Simulation summary

one Ru adatom on free-standing monolayer 1H-MoS2 carrying a columnar O double substitution of S by rev-vdW-DF2 on r2SCAN+rVV10 geometries (remark: the same calculation in r2SCAN+rVV10 missed its lab check; a site away from the opening is lower) => E_sheet + E_free atom − E_sheet+atom at the most stable site 2.79 eV, lowest-energy-site energy with respect to an adatom on the pristine monolayer 0.40 eV
breaking of the Y-O bond in a cluster model of Y2O3, Y(OH)F(H2O)-OY(OH)2(H2O), by HF with H3O⁺ participation in the aqueous phase, 1 M pre-complexed etchant, +3 explicit H2O, new metal-ligand bond forms first by B3LYP-D4/C-PCM (remark: this method missed its lab check; rough, as its top isn't a saddle; the metal has fewer neighbors than in many solids, so may react far more easily than its film; the metal may hold too few waters; ωB97M-V's barriers on metals are below measured ones; forms with a further bridge, which can be much lower, were left out) => ΔG(lower → upper point) at T = 25 °C using the barrier-determining pair from ωB97M-V 40.1 kJ/mol
gas-phase reaction SiI3N(CH3)2 → SiI2N(CH3)2 + I by r2SCAN+rVV10//PBE0-D3(BJ) => molar enthalpy of reaction at 298 K 268.7 kJ/mol
gas-phase reaction PH2(NHtBu) → PH + tBuNH2 by r2SCAN-D4//PBE0-D3(BJ) (remark: not checked against measurements) => reaction enthalpy change, ΔH_rxn (298 K) 195.7 kJ/mol
gas-phase dissociative electron attachment e⁻ + BMe(OMe)2 → BMe(OMe) + OCH3⁻ by B2GP-PLYP-D3(BJ)//ωB97X-D3(BJ) (remark: not checked against measurements) => 0 K thermochemical threshold energy 4.20 eV
the gas-phase reaction Hf(OMe)4 + HF → HfF(OMe)3 + MeOH by transition-state theory on ωB97M(2)//PBE0-D3(BJ) (remark: not checked against measurements; the reactants first form a complex; the barrier from the reactants' complex may be much higher) => log10(k_obs/s⁻¹) under pseudo-first-order conditions, 100 Pa co-reactant, 300 °C 6.8, log10(k_obs/s⁻¹) under pseudo-first-order conditions, 100 Pa co-reactant, 400 °C 6.3
clean C54 TiSi2(001) surface, O atom (in OH; bonded to H, and to Ti of the surface; accepting an H bond from O) of reacted H2O2 (split into OH (on Ti) and OH (on Si and Ti)), at a coverage of 0.64/nm² by PBEsol ΔSCF on r2SCAN+rVV10 geometries (remark: its lab check passed, but had no case like this; the thin slab distorts; the surface is metastable, as it has a lower form; other products may be lower) => O 1s XPS peak position on a Fermi-referenced binding-energy scale calibrated with one measured line 531.42 eV
Zn in place of one Ru atom in the top plane of the Ru(10-10) surface by RPBE on rescaled rev-vdW-DF2 geometries (remark: the same calculation in rev-vdW-DF2 missed its lab check on pure metals) => substitutional energy of Zn at the Ru site (μ_Zn and μ_Ru from the pure solids) -0.91 eV, ΔE_seg (this site minus the equivalent site at 4.6 Å depth) -1.38 eV
a-HfAl2O5, reaction Hf-O + HF → Hf-F + H-O of one molecule with one Hf-O bond, mean from a sample of 3 typical bonds by rev-vdW-DF2 on r2SCAN+rVV10 geometries (remark: the same calculation in r2SCAN+rVV10 missed its lab check on reaction energies; a learned potential made the glass; the search is unsure in glasses with a metal; many such bonds gave no path) => energy change on reaction, starting from the free gas and the gas-free glass (negative when favoured) 0.00 eV
the aqueous conversion of [Ta(CH4N2O)(OH)5] (octahedral, singlet, ligand bound by 1 carbonyl O) to [TaO(CH4N2O)(OH)3] (trigonal bipyramidal, singlet, ligand bound by 1 carbonyl O), balanced by liquid water; ligand, in any protonation state: urea by LC-ωPBE-D3(BJ)/SMD//B3LYP-D4 with no outer waters (remark: not checked against measurements) => ΔG° at 25 °C 8.7 kJ/mol
β-Si3N4(0001) with 6.0 NH2 and 6.0 NH per nm², etch step (*N)2GeF2 + H2O(g) → (*N)GeF2(OH) + *NH (H2O breaking the Ge-N back bond; once the site has reacted with 1 HF; Ge in place of the reacting Si atom; the site also has a dative bond to *NH2), 1.50 nm² cell by rev-vdW-DF2//r2SCAN+rVV10 (remark: r2SCAN+rVV10 missed its lab check on barriers; a higher saddle may lie on the way) => activation energy E_a with respect to the adsorbed reactant state 1.16 eV, TS energy relative to isolated reactants 0.56 eV, ΔE‡_rev 0.86 eV
H at an interstitial site in amorphous In-Ga-Zn oxide (In:Ga:Zn = 1:1:2 at. ratio), 0 charge state, H–Zn and H–Ga bond lengths 1.70 and 1.96 Å, shortest H···O distance 2.15 Å by DFT (r2SCAN) (remark: a learned potential made the glass) => q_Bader(H) -0.20 e
CH3N(CH2)CH2_ads → CH3N(CH)CH2_ads + H_ads on aluminum-terminated RuAl(100) by harmonic transition-state theory on rev-vdW-DF2 (remark: this method missed its lab check on barriers) => log10 of the forward rate coefficient in s⁻¹ at 200 °C 2.3, log10 of the forward rate coefficient in s⁻¹ at 300 °C 4.3, log10 of the forward rate coefficient in s⁻¹ at 400 °C 5.8, log10 k_b (s⁻¹ per site, unit coverages) at 300 °C 8.6
reduced-density amorphous InGaZnO4 (ρ = 5.24 g cm⁻³), O atom (bonded to 1 In and 3 Zn; 3.10 Å from the defect) at an O vacancy holding two H (charge 0; as two H on metals; the missing O was bonded to 2 In and 2 Zn; nearest metals Zn at 2.1 Å, In at 2.2 Å, Zn at 2.6 Å, In at 3.2 Å and Ga at 3.4 Å) by LAK on r2SCAN geometries (remark: such values missed their lab check; a learned potential made the glass; includes a lasting rearrangement of the glass) => C_Q (e²qQ/h) of ¹⁷O 1.81 MHz
gas-phase reaction Sr(tfac)2 → Sr(tfac) + tfac, tfac: trifluoroacetylacetonato by a collision-limit estimate on CCSD(T)//PBE0-D3(BJ) (remark: not checked against measurements) => maximum possible log10 k∞ at 200 °C, k∞ in s⁻¹ -36.3, maximum possible log10 k∞ at 300 °C, k∞ in s⁻¹ -26.4, maximum possible log10 k∞ at 400 °C, k∞ in s⁻¹ -19.4
clean TiN(100) surface, reaction Ru(dmbd)(CO)3 → Ru(CO)3* + dmbd* (Ru(dmbd)(CO)3 = tricarbonyl(2,3-dimethylbutadiene)ruthenium) at a full inhibitor layer of aniline (bound by aniline → C6H6N* + ½ H2; 4.5 per nm²), cell footprint 1.78 nm², gas pressure set to 10 Pa by transition-state theory on optB88-vdW//r2SCAN+rVV10 (remark: not checked against measurements; from a constrained structure, not a true saddle; its electronic state is in doubt; the final products' energy is unknown; the inhibitors move aside, over an unknown barrier; with estimated vibrations) => log10(net TOF / s⁻¹) at 150 °C, without competing reactions -68.4, log10(net TOF / s⁻¹) at 250 °C, without competing reactions -56.0, log10(net TOF / s⁻¹) at 350 °C, without competing reactions -47.5